Simulation summary

TlCs$_2$H$_3$F$_6$ [C2/m, No. 12] by DFT-PBEsol => mean separation ⟨d⟩ between cesium and its 6 closest neighbors 2.976 angstrom, mean separation ⟨d⟩ between thallium and its 6 closest neighbors 2.781 angstrom
CsK$_5$S$_6$ (cesium potassium sulfide) [Amm2, No. 38] by DFT-r2SCAN => mean separation ⟨d⟩ between cesium and its 6 closest neighbors 3.461 angstrom